DFT results

Task: estimate the GGA-PBEsol result for La2Ir4InAs3 (space group P-4m2, No. 115).
Answer: N(E) within ~0.4 eV of E_F 0.501 states/eV per atom

Q: What does LDA give for a cadmium-for-calcium substitution (Cd_{Ca}) in Ca3TlN (space group Pm-3m, No. 221) (1 in 24) (remark: doubtful)?
A: The N(E) within ~0.4 eV of E_F is 0.673 states/eV per atom.

Q: What does N12 give for CaMo2Ge2C (space group P4/mmm)?
A: The N(E) within ~0.4 eV of E_F is 0.504 states/eV per atom.

Q: What does r2SCAN+SOC give for ordered Ga3.5Al3.5O6F (space group P-1, No. 2) (close pair)?
A: The N(E) within ~0.4 eV of E_F is 0.091 states/eV per atom.